Computed values

Calculations on Mg4LaZn (Pmma) with OFR2 yield a D(E) averaged from about 0.4 eV below to about 0.4 eV above E_F of 0.552 states/eV per atom.

Calculations on the tetragonal MgCdZn2O4 (100) surface (I-4m2, no. 119) (6.6 Å thick film) with DFT (PBEsol) yield a CBM depth below vacuum of 4.02 eV.

Calculations on tetragonal Hf2FeIn (P4/mmm, no. 123) with WC (remark: doubtful) yield a mean Fermi velocity ⟨v_F⟩ of 2.242 10⁵ m/s.

With BEEF-vdW, we obtain for a two-dimensional (2D) nanosheet of triclinic ZnBi2F12 (P-1, no. 2) (1L) (remark: doubtful: it includes the strain energy of another functional's geometry) a formation energy per atom of -1.97 eV per atom.